First-principles data

At the r2SCAN on HSE06 geometries level, a Li–Sc defect pair (Li_Al–Sc_Al) in wurtzite aluminum nitride (charge 0, spin 1, about Cs symmetry, nucleus: Sc with 5 N at 2.02 to 2.88 Å, part of the defect, 4.42 Å from the atom with the most spin) (remark: not checked against measurements) shows a nuclear quadrupole coupling constant of ⁴⁵Sc of -15.9 MHz.